Boron incorporated on the carbon sublattice in zinc blende silicon carbide (3C polytype, charge 0, spin 1/2, about C1 symmetry, nucleus: Si with 3 C at 1.89 to 1.90 Å and 1 B at 1.92 Å, 1.92 Å from the atom with the most spin) was studied in DFT-HSE06 (remark: the isotropic part lacks core polarization), where its eigenvalue of A(²⁹Si) closest to zero equals 20.7 MHz, its ²⁹Si principal hyperfine coupling constant (intermediate in magnitude) equals 21.2 MHz and its ²⁹Si principal hyperfine coupling constant of largest magnitude equals 21.4 MHz.